Simulation summary

DFT-r2SCAN predicts that tetragonal Li5BN4 (space group P4/mmm) has a formation energy from the elements of -0.6 eV per atom. DFT-r2SCAN predicts that cubic YHF2 (space group Fm-3m) has a formation energy from the elements of -2.9 eV per atom.